Calculated properties

[PBEsol] ZrTaTi2Si4 [Pmmm], -2.4% biaxial strain in the (100) plane: density of states within about 0.2 eV of the Fermi level = 0.542 states/eV per atom, energy relative to the unstrained cell = 12.58 meV/atom, mean in-plane stress, positive in tension = -5.274 GPa
[PBEsol] AlGaP2 [P-4m2], -3% biaxial strain in the (001) plane, other dimensions held: electron effective mass = 0.34 electron masses
[PBEsol] Cd4SiS6 [Cc], +1.5% shear strain between [010] and [001]: electron effective mass = 0.18 electron masses
[rev-vdW-DF2] hexagonal GST147: volume = 31.7 Å³ per atom
[MACE-MPA-0 (machine-learned potential)] Ni4TiSi3 [R3] (remark: without LO-TO splitting): highest zone-center phonon = 320 cm⁻¹
[r2SCAN] ordered SnHf0.5Zr0.5O3 [P4/mmm], on the lattice of Pb2HfZrO6 (remark: doubtful): hole mass (harmonic mean over directions) = 0.423 m_e
[PBEsol] Ag1 O4 Pt2 Sc1 [Immm]: volume = 12.0 Å³ per atom
[PET-OMAD-S (machine-learned potential)] ordered Sn0.125Ge0.75Si0.125 [R3m], +1% biaxial strain in the (11-20) plane: volume = 24.2 Å³ per atom